| compound | symmetry | system | theory | result |
|---|---|---|---|---|
| W2MoTeO12 | P1 | - | PBEsol | energy of formation -1.77 eV/atom |
| TlNaF2 | R-3m | (11-20) slab, t_film = 7.0 Å | LDA | surface energy 0.48 J/m2 |